Computed values

r²SCAN+rVV10 run on Au3Cs3As2 (R-3m, No. 166) finished: electrons per atom (filled shells, Cs 5p) = 6.0, band centre from the valence band top (filled shells, Cs 5p) = -9.33 eV, electrons per atom (filled shells, Au 5d) = 9.8, band centre from the valence band top (filled shells, Au 5d) = -3.46 eV, electrons per atom (filled shells, As 4s) = 1.7, band centre from the valence band top (filled shells, As 4s) = -10.13 eV
DFT-r2SCAN run on Pt2Mg (I41/amd, No. 141) finished: field gradient Vzz (Mg) = -0.61 ×10²¹ V/m², field gradient's asymmetry (Mg) = 0.52, quadrupole coupling size (Mg) = 2.94 MHz, highest NQR line (Mg) = 0.843 MHz
DFT-r2SCAN run on Al2CuLi2 (R-3m, No. 166) finished: quadrupole coupling size (Cu) = 1.54 MHz, highest NQR line (Cu) = 0.772 MHz, field gradient Vzz (Al) = 1.28 ×10²¹ V/m², field gradient's asymmetry (Al) = 0.00, quadrupole coupling size (Al) = 4.55 MHz, highest NQR line (Al) = 1.36 MHz
DFT-r2SCAN run on TiMo3 (Immm) finished: electrons per atom (filled shells, Ti 3d) = 2.8, band centre from the Fermi level (filled shells, Ti 3d) = -1.72 eV, electrons per atom (filled shells, Mo 4d) = 5.3, band centre from the Fermi level (filled shells, Mo 4d) = -2.33 eV
r²SCAN+rVV10 shifted to the HSE06 gap run on ULa3Tl3S8 (R-3m, No. 166) finished: refractive index at 589 nm (across c) = 2.40, refractive index at 589 nm (along c) = 2.34
DFT-r2SCAN run on PdLiRbF6 (P312, No. 149) finished: field gradient Vzz (Rb) = -7.17 ×10²¹ V/m², field gradient's asymmetry (Rb) = 0.00, quadrupole coupling size (Rb) = 23.2 MHz, highest NQR line (Rb) = 11.6 MHz, field gradient Vzz (Li) = 0.012 ×10²¹ V/m², field gradient's asymmetry (Li) = 0.00
r²SCAN+U run on FeLaTeO6 (P-31c, No. 163) finished: field gradient Vzz (La) = -8.75 ×10²¹ V/m², field gradient's asymmetry (La) = 0.00, quadrupole coupling size (La) = 43.6 MHz, highest NQR line (La) = 9.33 MHz, field gradient Vzz (Fe) = 2.25 ×10²¹ V/m², field gradient's asymmetry (Fe) = 0.01
DFT-r2SCAN run on Zn8Ir4La (I4/mmm, No. 139) finished: states at Fermi level with spin-orbit coupling = 0.37 per eV per atom, cohesive energy with spin-orbit coupling = 3.53 eV/atom